Calculated properties

[DFT-r2SCAN] orthorhombic ZrMoIr2Si2 (100) (Pmn21), film thickness 5.7 Å: mean nearest-neighbour (NN) spacing = 2.455 Å, film thickness measured between the outermost atomic centers = 4.065 Å, closest atom–atom distance = 2.316 Å
[DFT (LDA)] hexagonal TaPbSe2 (11-20) (P-6m2), film thickness 5.1 Å: specific surface energy = 1.07 J/m²